| Crystal | Symmetry | System | Method | Remark | Result |
|---|---|---|---|---|---|
| C16 CuAl2 | - | - | DFT-PBEsol | not checked against measurements | ρλ along the a axis at constant λ 8.13 ×10⁻¹⁶ Ω m²; (ρ₀λ)_c, constant mean free path 6.58 ×10⁻¹⁶ Ω m²; product of bulk resistivity and electron mean free path, averaged over current directions, with constant mean free path 7.54 ×10⁻¹⁶ Ω m² |
| a parallel bilayer of PtS2 on GaS in AbbA AbC stacking | - | sites lettered from the bottom, anions in capitals, strained to a common lattice | rev-vdW-DF2 | not checked against measurements | ΔV (top vacuum − bottom vacuum) -69.2 mV |
| crystalline GaAs (F-43m) containing 6.25 N_As impurities per hundred As sites (1.4×10²¹ cm⁻³) | - | non-SOC calculation, ordered array of neutral impurities, host at its undoped r2SCAN lattice constants | HSE06 on r2SCAN geometries | this method missed its lab check | calculated ΔE_g on doping (host-like band edges) -0.674 eV |
| 4H-SiC | P63mc | Ge–vacancy complex (Ge_Si–Va_C), 4H polytype, charge +1, spin 1/2, on the hexagonal site of Si and the quasi-cubic site of C, about Cs symmetry, nucleus: C with 3 Si at 1.87 to 1.88 Å and 1 Ge at 1.95 Å, 3.75 Å from the atom with the most spin, mean of 2 alike | PBEsol on HSE06 geometries | - | ¹³C isotropic hyperfine parameter a_iso 21.9 MHz; dipolar ¹³C hyperfine coupling constant T (A∥ = a_iso + 2T) 3.91 MHz; atomic spin population (Voronoi partitioning) 0.041 electrons |